Simulation summary

r²SCAN+rVV10 predicts that a full inhibitor layer of (3-aminopropyl)triethoxysilane (bound by APTES + H* → SiC7H18NO2* + C2H6O) on a-HfO2 (6.7 OH/nm²) (1.19 nm² cell, 1.7 molecules per nm²) (remark: one patch of a glass that a learned potential made) has a mean N-Hf bond length to the surface of 2.43 Å, a mean Si-O bond length to the surface of 1.61 Å, a mean fragment charge (Bader) for the largest adsorbed piece of a molecule of 0.84 e and a change in the surface-normal dipole moment per cell compared with the uninhibited surface, positive if its positive end is on the vacuum side of 0.36 e Å.